We ran HSE06+SOC on SrInAlTe4 (P4/nbm) and found that its intrinsic a-axis conductivity per unit relaxation time (σa/τ) at T = 900 K is 0.0021 ×10¹⁸ per Ω m s and its undoped conductivity σ along lattice vector c divided by scattering time τ at 900 K is 0.0048 ×10¹⁸ per Ω m s.
We ran r²SCAN+U on rhodonite (MnSiO3) (P-1) (at 600 K) and found that its median phonon MFP for thermal transport is 4.5 nm, its median speed of heat-carrying phonons is 2.6 km/s and its τ_median of heat-conducting phonons is 1.5 ps.